| formula | case | functional | remark | result |
|---|---|---|---|---|
| bare TiN(100) | Mo(CO)6 adsorbed on a full inhibitor layer of pivalic acid (bound by tBuCOOH → C5H9O2* + ½ H2; 3.9 per nm²), less one molecule per cell,, 1.78 nm² cell, gas at 10 Pa | transition-state theory on optB88-vdW//r²SCAN+rVV10 | not checked against measurements; its electronic state is in doubt; with estimated vibrations | log10 θ_eq of the intact molecule at 250 °C, neglecting reactions -8.1 |
| bare W(110) slab | HfCl4 adsorbed on a full inhibitor layer of phenylphosphonic acid (bound by PhPO3H2 → PC6H6O3* + ½ H2; 2.0 per nm²), at a gas pressure of 10 Pa, in a 1.48 nm² simulation cell | transition-state theory on optB88-vdW//r²SCAN+rVV10 | not checked against measurements; with estimated vibrations | log10 θ_eq of the intact molecule at 250 °C, neglecting reactions -2.0 |
| O-WF₅*-bearing amorphous HfO₂ surface with 6.7 OH per nm², made by O-H* + WF₆ → O-WF₅* + HF | H2 adsorbed, at a gas pressure of 10 Pa, in a 1.19 nm² simulation cell | transition-state theory on ωB97M-V//r²SCAN+rVV10 | not checked against measurements; one patch of a glass that a learned potential made; the precursor's own reaction is doubtful | log10 θ_eq of the intact molecule at 250 °C, neglecting reactions -7.7 |
| amorphous SiO2 with 4.1 OH per nm² | MoO2Cl2 adsorbed on a full inhibitor layer of (dimethylamino)dimethyl(3,3,3-trifluoropropyl)silane (bound by SiMe2(C2H4CF3)(NMe2) + H* → SiC5H10F3* + C2H7N; 2.1 per nm²), less one molecule per cell,, 1.45 nm² cell, gas at 10 Pa | transition-state theory on rev-vdW-DF2//r²SCAN+rVV10 | not checked against measurements; one patch of a glass that a learned potential made; the slab has a lower form; with estimated vibrations | log10 θ_eq of the intact molecule at 400 °C, neglecting reactions -10.0 |